DFT results

SiH3(NMe2) adsorbed on bare NiAl(110), not dissociated, surface concentration 1.08E14 cm-2 by rev-vdW-DF2 => minimum Si-Ni distance between adsorbate Si and surface Ni 2.28 Å
adsorbed SiH3SiH2 on the Ni-terminated (100) surface of δ-Ni2Si (axis convention b < a < c) by rev-vdW-DF2 (remark: a bond is so stretched that an adsorbate may be little more than its pieces) => nearest surface Ni distance from adsorbate Si 2.21 Å, nearest-neighbor distance from adsorbate Si to surface Si 2.92 Å, nearest surface Ni distance from adsorbate H 1.59 Å, longest silicon-hydrogen bond length in the adsorbate 1.70 Å
Si2H6(ads) on NiSi(111) with Ni/Si termination by rev-vdW-DF2 (remark: some starts fell apart, so it may be short-lived) => nearest surface Ni distance from adsorbate Si 2.34 Å, nearest-neighbor distance from adsorbate Si to surface Si 2.82 Å, nearest surface Ni distance from adsorbate H 1.59 Å, longest silicon-hydrogen bond length in the adsorbate 1.70 Å, length of the Si–Si bond in the adsorbed state 2.36 Å